Calculations on SiH2(NHtBu)2 adsorbed on α-cristobalite SiO2(101) with 2.4 OSiMe3 and 2.4 OH per nm² (0.61 intact molecules per nm²) with HSE06-D3//r2SCAN+rVV10 (remark: not checked against measurements; distant slab atoms move, so it may depend on the cell's size; one of several forms of this termination) yield an adsorption energy E_ads (negative = exothermic) of -0.61 eV.